Simulation summary

Crystal; System; Functional; Remark; Mean phonon-defect scattering rate from the force-constant change alone (2 THz) [ns⁻¹]; Mean phonon-defect scattering rate from the force-constant change alone (3 THz) [ns⁻¹]; Mean phonon-defect scattering rate from the force-constant change alone (4 THz) [ns⁻¹]; Mean phonon-defect scattering rate from the force-constant change alone (6 THz) [ns⁻¹]; Mean phonon-defect scattering rate from the force-constant change alone (8 THz) [ns⁻¹]; Mean phonon-defect scattering rate from the force-constant change alone (12 THz) [ns⁻¹]
beta-silicon nitride; antimony incorporated on the silicon sublattice, charge -1, Sb relaxed off the site, like an interstitial beside a vacancy, no free-carrier scattering, 1e20 defects/cm³; r2SCAN + T-matrix and Boltzmann transport; "this method missed its lab check on dopants that give free carriers; the defect's scattering is probably a little low; this method makes the pure crystal's conductivity far too high"; 1.1; 16; 18; 190; 170; 150